Calculated properties

HSE06 on r2SCAN+rVV10 geometries gives Pca2₁ Hf₀.₂₅Zr₀.₇₅O₂ with 3.12% Ti on the cation sites (fully relaxed, one Zr₂₄Hf₇TiO₆₄ SQS, uniform shift-across (SA) switching path through Pbcm, O passing through the cation planes) a calculated energy band gap (at the transition state) of 4.79 eV.
HSE06 on r2SCAN+rVV10 geometries gives a Ruddlesden-Popper Sr₅Ti₄O₁₃ supercell (2 f.u.) in which Sn replaces 1 of the Ti atoms (unstressed C2 phase) (remark: not checked against measurements) a calculated energy band gap of 3.38 eV.
HSE06 on r2SCAN+rVV10 geometries gives ZnO in the flat-layer P6_3/mmc-type hexagonal structure (planarity imposed), cation sites 4.17% occupied by La and 2.08% vacant for charge neutrality (fully relaxed, single Zn₄₅La₂O₄₈ SQS) (remark: this method missed its lab check) a calculated energy band gap (counting any defect levels) of 2.73 eV.
GGA-PBEsol predicts that ZrO₂, tetragonal, S.G. P42/nmc, cation sites 6.25% Y and 6.25% V (fully relaxed, single Zr₂₈Y₂V₂O₆₄ SQS) (remark: not checked against measurements) has a calculated energy band gap (counting any defect levels) of 2.50 eV.